amorphous SiO2 film surface with an areal OH density of 4.1/nm², reaction O-[C5H15N2Si]* + Ru(EtCp)2 → O-Ru(EtCp)* + [C5H15N2Si]EtCp (Ru(EtCp)2 = bis(ethylcyclopentadienyl)ruthenium) at a full inhibitor layer of tris(dimethylamino)(methyl)silane (bound by SiMe(NMe2)3 + H* → SiC5H15N2* + C2H7N; 1.4 per nm²), less one molecule per cell,, 1.45 nm² cell, gas at 10 Pa by transition-state theory on HSE06-D3(BJ)//r2SCAN+rVV10 (remark: not checked against measurements; from a constrained structure, not a true saddle; one patch of a glass that a learned potential made; the slab has a lower form; with estimated vibrations) -> log10 of the rate constant from the adsorbed state in s⁻¹ at 250 °C -39.8